Simulation summary

Mg$_8$La (110) (No. 139), 13.6 Å film by HSEsol (remark: doubtful: it includes the strain energy of another functional's geometry) -> surface energy σ 0.81 J m-2